Computed values

When a (10-10) film of TaMo3N4 (about 7 Å thick, with phosphorus in place of the outermost nitrogen) is calculated with DFT-LDA, the electron work function is 5.2 eV.
We ran r²SCAN+rVV10 on half-Heusler niobium iron antimonide (110) (film thickness 8.4 Å) (remark: doubtful) and found that its electron work function is 4.2 eV.